Formula & Symmetry & Case & Theory & Remark & Result \\
\hline
Mg₃Ir₂Cu & No. 12 & gold-for-iridium substitution (Au_Ir), 1 out of 8 & MACE-MPA-0 (machine-learned potential) & - & substitution energy -0.59 eV \\
Mg₃BN₃ & No. 123 & lithium-for-magnesium substitution (Li_Mg) (4-fold site), 1 out of 24 & optB86b-vdW & doubtful & net spin moment of the cell 0.110 μB; largest spin moment on one atom 0.012 μB \\
Ca₄SnTe₅ & No. 139 & strontium-for-calcium substitution (Sr_Ca) (site 1 of 2), 25% Sr doping & r²SCAN & - & lattice constant a 4.567 Å; lattice constant c 32.37 Å; mean distance from the doped site to its 6 nearest neighbours 3.259 Å; change in volume per atom 3.274 % \\
CuO & No. 131 & - & r²SCAN+rVV10 & - & density of states within about 0.4 eV of the Fermi level 0.566 states/eV per atom \\
V₂WFe(110) slab & No. 225 & thickness t = 4.2 Å & r²SCAN & - & density of states within about 0.2 eV of the Fermi level 1.163 states/eV per atom \\
Ca₄Ag₃Bi & No. 166 & neutral calcium vacancy (V_Ca) (next to 7 Ag, 1 Bi and 6 Ca), supercell of 32 atoms & PBEsol & - & mean outward shift of the defect site's first shell of neighbours 0.020 Å; largest shift of a host atom 0.445 Å \\
Ge2SeTe & R3m & - & LDA & - & hole mass (harmonic mean over directions) 0.248 m_e \\
Cr5BSi3 & P63/mcm & Ge substituting for Si, 1 in 12 & PBEsol & - & substitution energy 0.85 eV \\
Hf₂Si(101̄0) slab & No. 189 & thickness t = 6.3 Å & HSEsol & - & calculated band gap 0.00 eV \\
trirutile Ta₂VO₆ & - & - & PBEsol+SOC & not the ground state & largest spin moment on one atom 2.306 μB; largest orbital moment on one atom, in size 0.054 μB \\
In₂S₂Se & No. 166 & freestanding sheet, 1 layer thick & rMGGAC & doubtful: the run may have ended in a false, metastable or unconverged electronic or spin state & hole mass (harmonic mean over directions) 0.501 m_e \\
NdRu2Ge2 & I4/mmm & (100) surface, 4.2 Å film & vdW-DF2 & - & work function 4.13 eV \\